DFT results

DFT (PBE) gives HfSnS₃Se (P3m1, #156) (uniaxial strain ε = +1.2% along [1-100]) a calculated minimum direct band gap of 1.374 eV.

DFT (PBEsol) gives In₂GaAs₃ (P3m1, #156) ((0001)-plane biaxial strain: +3%) (remark: doubtful: the gap is so narrow that the bands may be crossed or inverted) a calculated minimum direct band gap of 0.162 eV.